Simulation summary

According to DFT (PBEsol), SnSi5N8 (Pm) has a directionally averaged hole effective mass (harmonic mean) of 1.256 m₀ and a ΔE$_{mix}$ vs. P63/m Si$_{3}$N$_{4}$ and P63/m Sn$_{3}$N$_{4}$ of 88.98 meV per atom.
According to r2SCAN meta-GGA, Ca2Pb2Te3S (I4/mmm) has a directionally averaged hole effective mass (harmonic mean) of 0.152 m₀, a Hill-averaged shear modulus G$_{H}$ of 25.60 GPa, a VRH Young's modulus of 64.39 GPa, a Poisson's ratio (Voigt–Reuss–Hill average) of 0.258, a longitudinal sound velocity v$_{l}$ (polycrystalline) of 3.640 km s⁻¹ and a polycrystalline shear wave velocity of 2.080 km s⁻¹.
At the GLLB-SC level, Mo4SeS2Te5 (Cm) shows a directionally averaged hole effective mass (harmonic mean) of 1.724 m₀.
At the DFT (PBEsol) level, La2Si2O7 (C2/m) (remark: doubtful) shows a directionally averaged hole effective mass (harmonic mean) of 1.267 m₀.